First-principles data

We ran HSE06 hybrid DFT on a neutral Se vacancy defect (site 2 of 3) in Tl2SiSe3 (P-1, triclinic) (36-atom cell, from the pure elements) (remark: doubtful: it includes the strain energy of another functional's geometry) and found that its formation energy is 2.07 eV.